{"formula": "the reaction CC(O)CHCO* → OCCHCO* + C* on Rh(100)", "xc": "optB88-vdW//rev-vdW-DF2", "remark": "not checked against measurements", "reaction energy with each species adsorbed separately [eV]": -0.52}
{"formula": "reaction ZrBr2* + H* → ZrBr* + HBr* on Al-terminated D023-ZrAl3(110)", "xc": "optB88-vdW//rev-vdW-DF2", "remark": "this method puts whole depositions too far uphill", "reaction energy with each species adsorbed separately [eV]": 2.03}
{"formula": "Ge(111) terminated with one H per outermost Ge atom", "case": "etch step (*Ge)2GeBr2 + Br2(g) → (*Ge)GeBr3 + *GeBr (Br2 breaking the Ge-Ge back bond; once the site has reacted with 1 HBr), 1.25 nm² cell", "xc": "HSE06-D3(BJ)//r²SCAN+rVV10", "remark": "not checked against measurements; a ligand bridges two atoms, which the equation doesn't show; other bonds change too", "reaction energy relative to the separated reactants [eV]": -0.22}
{"formula": "elementary step SiH3CH3* → SiH2CH3* + H* on CoSi2(111) (Si termination) with PF3 pre-adsorbed at 1.8 per nm²", "case": "1.12 nm² cell", "xc": "r²SCAN+rVV10//rev-vdW-DF2", "remark": "not checked against measurements", "reaction energy with each species adsorbed separately [eV]": -1.24}
{"formula": "the reaction Ru(cyclo[CCHCHCHCHCH])(chd)* → Ru(chd)* + cyclo[CCHCHCHCHCH]* on Al/Ru-terminated RuAl(110)", "case": "chd: 1,3-cyclohexadiene", "xc": "optB88-vdW//rev-vdW-DF2", "remark": "this method puts whole depositions too far uphill; an adsorbate's ring lies on the surface, and has nearly left its metal", "reaction energy with each species adsorbed separately [eV]": 0.45}
{"formula": "the reaction SiI2(CH3)2* → SiI2CH3* + CH3* on Cu(111)", "xc": "RPBE//rev-vdW-DF2", "remark": "not checked against measurements", "reaction energy with each species adsorbed separately [eV]": 1.54}
{"formula": "N2H4* dissociation to NH2NH* + H* on CH2CHCHCH2/Ru(0001) with 2.0 CH2CHCHCH2 species/nm²", "case": "1.02 nm² cell", "xc": "optB88-vdW//rev-vdW-DF2", "remark": "not checked against measurements", "reaction energy with each species adsorbed separately [eV]": -0.73}
{"formula": "dissociation of adsorbed Al(C2H5)2Cl into adsorbed Al(C2H5)Cl and C2H5 on the Al-terminated NiAl(100) surface", "xc": "r²SCAN+rVV10//rev-vdW-DF2", "remark": "this method puts whole depositions too far uphill", "reaction energy with each species adsorbed separately [eV]": -0.48}
{"formula": "ScF3(100) at its fivefold site", "case": "ligand transfer F* + Al(C2H5)3 → C2H5* + AlF(C2H5)2, which hands C2H5 to a top Sc atom (originally bonded to 5 F), 1.62 nm² cell", "xc": "ωB97M-V//r²SCAN+rVV10", "remark": "not checked against measurements; the product has a lower form", "overall reaction energy, separated reactants to separated products [eV]": 1.20, "reaction energy of the product desorption step [eV]": 2.26}
{"formula": "Si32P4O74 supercell representing PSG with Si/P = 8", "case": "reaction Si-O + CH3OH → Si-OCH3 + H-O of one molecule with one Si-O bond, mean over 3 typical bonds", "xc": "PBE0-D3(BJ) on r²SCAN+rVV10 geometries", "remark": "the same calculation in r2SCAN+rVV10 missed its lab check on reaction energies; the glass is a bond-switching model", "overall reaction energy from the free gas molecule and guest-free glass to the product (negative if downhill) [eV]": 0.74}
{"formula": "elementary step *SiCl3OH → *SiCl2OH + *Cl on tetragonal-phase MoSi2(110) with mixed Mo/Si termination", "xc": "optB88-vdW//rev-vdW-DF2", "remark": "not checked against measurements", "reaction energy with each species adsorbed separately [eV]": -0.41}
{"formula": "fivefold site of GaF3(01-12)", "case": "ligand transfer F* + NbCl5 → Cl* + NbFCl4, which hands Cl to a top Ga atom (originally bonded to 5 F), 2.01 nm² cell", "xc": "r²SCAN+rVV10", "remark": "not checked against measurements; the ligand ends on another atom", "reaction energy from the most strongly bound state found to the separated products [eV]": 1.95}
{"formula": "hydrogen loss from adsorbed cyclo[CH2CH2CH2CH2CH2CH2CHCH] forming cyclo[CH2CH2CH2CHCH2CH2CHCH]* and H* on Al/Cu-terminated θ-CuAl2(101)", "xc": "RPBE//rev-vdW-DF2", "remark": "not checked against measurements", "reaction energy with each species adsorbed separately [eV]": 0.49}
{"formula": "HCOOH* dissociation to HCOO* + H* on PF3/Ir(111) with 2.9 PF3 species/nm²", "case": "1.03 nm² cell", "xc": "optB88-vdW//rev-vdW-DF2", "remark": "not checked against measurements", "reaction energy with each species adsorbed separately [eV]": -0.57}
{"formula": "(CH3)2NNH2(a) → CH3N(CH3)NH(a) + H(a) on the Pt(111) facet", "xc": "RPBE//rev-vdW-DF2", "remark": "not checked against measurements", "reaction energy with each species adsorbed separately [eV]": 0.44}
{"formula": "Ta(110) with 3.3 F per nm² on its terrace", "case": "etch step *TaF2 + *F → TaF3(g) (the Ta is an adatom, and takes F from the terrace), 1.23 nm² cell", "xc": "RPBE//r²SCAN+rVV10", "remark": "not checked against measurements", "reaction energy excluding product desorption [eV]": 0.93, "reaction energy, final state the adsorbed product in its most stable form found [eV]": 0.45}
{"formula": "dissociation of adsorbed PH into adsorbed H and P on Al-terminated Ni2Al3(10-11)", "xc": "optB88-vdW//rev-vdW-DF2", "remark": "not checked against measurements", "reaction energy with each species adsorbed separately [eV]": -1.14}
{"formula": "amorphous Nb2O5", "case": "reaction Nb-O + H2 → Nb-H + H-O of one molecule with one Nb-O bond, at one 1.86 Å bond picked as typical, with the attacked Nb bonded to 6 O, and the leaving O to 2 Nb at an angle of 145° to the bond", "xc": "r²SCAN on r²SCAN+rVV10 geometries", "remark": "the same calculation in r2SCAN+rVV10 missed its lab check on reaction energies; a learned potential made the glass; other bonds change too; the search is unsure in glasses with a metal; reducing the cations instead may be far more favourable; the attacked bond doesn't fully break", "overall reaction energy from the free gas molecule and guest-free glass to the product (negative if downhill) [eV]": 1.07}
{"formula": "hydroxylated α-cristobalite SiO2(101) with 4.9 single silanols per nm²", "case": "reaction O-AlMe2* + O3 → O-AlMe(OOOMe)* (oxidant's insertion; following O-H* + AlMe3 → O-AlMe2* + CH4; the grafted Al is bonded to one O and one OH of the surface), 1.63 nm² cell", "xc": "ωB97M-V//r²SCAN+rVV10", "remark": "not checked against measurements", "reaction energy from separated reactants to product [eV]": -3.46, "reaction energy ΔE, separated reactants → product, at the most favorable site found [eV]": -3.95}
{"formula": "the reaction cyclo[CH2CH2CH2CHCH]* → cyclo[CH2CH2CHCHCH]* + H* on Ni/Si-terminated NiSi(010) (axes b < a < c)", "xc": "rev-vdW-DF2", "remark": "not checked against measurements", "reaction energy with each species adsorbed separately [eV]": 0.30}
{"formula": "the reaction AlI4* → AlI3* + I* on Al/Cu-terminated η2-CuAl(001) (axes b < c < a)", "xc": "optB88-vdW//rev-vdW-DF2", "remark": "this method puts whole depositions too far uphill", "reaction energy with each species adsorbed separately [eV]": -0.11}
{"formula": "clean GaN(000-1)-2×2 with Ga adatoms", "case": "reaction PH3(g) → PH2* + H* (dissociative adsorption; PH2 goes to the Ga adatom and H to the N rest atom) at an adatom and the nearest rest atom (bare Ga and bare N), 1.05 nm² cell", "xc": "r²SCAN+rVV10", "remark": "not checked against measurements", "reaction energy from separated reactants to product [eV]": -3.26}
{"formula": "Co(0001) surface, no adsorbates or surface termination groups", "case": "reaction F* + SiF3* → SiF4 (ligand's removal by a reducing agent's fragment; following SiF4 → SiF3* + F*; the grafted Si is bonded to one Co of the surface), 0.84 nm² cell", "xc": "rev-vdW-DF2//r²SCAN+rVV10", "remark": "not checked against measurements", "energy change of reaction, final state = separated products [eV]": -0.05, "surface reaction energy excluding product desorption [eV]": 0.54}
{"formula": "step in which adsorbed Si2H6 and adsorbed I react to give adsorbed SiH3SiH2 and adsorbed HI on Si/Ti-terminated Ti5Si3(0001)", "xc": "r²SCAN+rVV10//rev-vdW-DF2", "remark": "not checked against measurements; run without spin, with rev-vdW-DF2's change with spin added; the program warned about an electronic state", "reaction energy with each species adsorbed separately [eV]": 2.17}